- low-density a-InGaZnO₄ model with ρ = 4.75 g·cm⁻³, O atom (bonded to 1 In, 1 Ga and 1 Zn; 3.98 Å from the defect) at interstitial H (charge +1; as a hydroxyl; nearest metals Zn at 2.4 Å, In at 2.5 Å, Zn at 2.6 Å, Ga at 3.3 Å and Ga at 3.7 Å): DFT-r2SCAN (remark: not checked against measurements; a learned potential made the glass; without the cell's charged background, about 0.2 eV higher per unit of positive charge; with the core hole its sign may differ) initial-state O 1s core-level binding energy shift relative to the O average in the defect-free film 0.02 eV, defect-induced initial-state shift in the O 1s binding energy of the same atom 0.12 eV